Simulation summary

gaseous SiH2(SiMe3), name: dihydrido(trimethylsilyl)silicon
functional: binary-encounter-Bethe (BEB) theory on Hartree-Fock orbitals with an ωB97M-V threshold
remark: not checked against measurements
total electron-impact ionization cross section at 8 eV: 0.0883 Å²
total electron-impact ionization cross section at 10 eV: 0.511 Å²
total electron-impact ionization cross section at 12 eV: 1.11 Å²
total electron-impact ionization cross section at 15 eV: 2.79 Å²
total electron-impact ionization cross section at 20 eV: 6.73 Å²
total electron-impact ionization cross section at 30 eV: 12.1 Å²

iridium (Ir) (space group No. 225), C-O pair (interstitial C and O off-centre on a vacant Ir site), 108-atom host supercell
functional: RPBE on rescaled r2SCAN geometries
remark: not checked against measurements; may include binding to the vacancy beside O; the interaction reaches far, so further shells and periodic images may matter
binding energy E_b in the most energetically favorable arrangement identified (positive values indicate attraction): 1.088 eV

amorphous InGaZnO₄ with 6.9 OH groups/nm², I atom (bonded to Si; accepting 2 H bonds from O) of intact adsorbed SiH2I2, surface coverage 0.86 nm⁻²
functional: PBEsol ΔSCF on r2SCAN+rVV10 geometries
remark: its lab check passed, but had no case like this; one small patch, and a learned potential made the glass; the surface is metastable, as it has a lower form; at best metastable, as a reacted form is lower
iodine 3d5/2 ionisation energy referred to the adsorbate-free surface's vacuum level after calibration against a single measured line: 624.13 eV

zinc-blende AlP (space group F-43m), Ge on P's site, charge -1
functional: HSE06 hybrid DFT
isotropic on-site force constant of Ge: 13.0 eV/Å²

cubic cerium(IV) oxide, titanium atom occupying a cerium lattice site (Ti_Ce)
functional: r2SCAN with HSE06 band edges
remark: this method missed its lab check
most positive stable charge: 4 e
lowest stable charge state q: 0.00 e

CH₄ adsorbed on the Ru (101̄5) facet
functional: rev-vdW-DF2
remark: this method missed its lab check on binding energies
harmonic free energy of adsorption at 10 Pa and 200 °C: 0.61 eV
harmonic free energy of adsorption at 10 Pa and 300 °C: 0.80 eV
harmonic free energy of adsorption at 10 Pa and 400 °C: 0.98 eV

polar orthorhombic HfO₂ (space group 29) with cation-site Eu at 6.25% and compensating O vacancies on 1.56% of the O sublattice, zero pressure, one Hf₃₀Eu₂O₆₃ SQS
functional: r2SCAN meta-GGA
remark: not checked against measurements
mean electronic dielectric constant: 4.66

dehydrated surface of amorphous SiO₂ bearing strained, exposed Si centers and 1.4 free OH groups per square nanometer, reaction SiCl4 → SiCl3* + Cl* (opening one of the surface's Si-O bonds), lateral cell area: 1.45 nm²
functional: r2SCAN+rVV10
remark: one patch of a glass that a learned potential made; the slab has a lower form
Bader net atomic charge of the reacting O at the saddle point: -1.65 e
Bader net atomic charge of the reacting Cl at the saddle point: -0.75 e

gas-phase dissociative ionization e⁻ + MoCp2Cl2 → MoCp2Cl + Cl⁺ + 2 e⁻
functional: ωB97M-V//ωB97X-D3(BJ)
remark: not checked against measurements
thermochemical threshold at 0 K: 15.81 eV

TiBr4 adsorbed on Si-terminated C54-TiSi2(111) precovered with 8.8 Br per nm², 1.36 nm² cell
functional: RPBE//rev-vdW-DF2
remark: the same calculation in rev-vdW-DF2 missed its lab check on clean surfaces; the surface itself rearranges; it may split as it lands; the layer has a lower arrangement that the search missed; the search may have missed a lower arrangement of the layer; may include a further rebuilding of the surface; the layer is metastable
energy of adsorption (negative = exothermic): 0.27 eV

Sn at the symmetric Σ5 (310)[001] tilt GB in Mo (bcc), solute coverage 1.27 atoms/nm²
functional: DFT (PBEsol)
remark: the same calculation in r2SCAN missed its lab check
energy change on moving the solute from its most stable bulk Mo site to the most stable segregation site (negative if bound): -0.65 eV

anatase TiO2 with 4 Ce for Ti in 8 formula units, one quasi-random cell, stress-free, space group P21
functional: r2SCAN+rVV10
remark: not checked against measurements; the anatase cell is probably only metastable; the anatase cell is partly reconstructed
avg. bond distance for Ce: 2.251 Å
Ce-site ECoN: 5.9
avg. bond distance for Ti: 1.912 Å
Ti-site ECoN: 4.9